* Ga3AlAs4 (Cm), on the lattice of Ga3AlP4: PBE0 calculated band gap 1.20 eV [lab value: Ga0.75Al0.25As (alloy, F-43m): band gap = 1.81 eV (film, 300 K, direct, reflectivity)]
* In₆AsSb₅ (P3m1): PET-OMAD-S (machine-learned potential) elastic constant C44 18.22 GPa, Poisson's ratio (Hill average) 0.293, Vickers hardness (empirical estimate) 3.112 GPa, longitudinal speed of sound in a polycrystal 3.529 km/s, transverse speed of sound in a polycrystal 1.908 km/s, elastic Debye temperature 196.6 K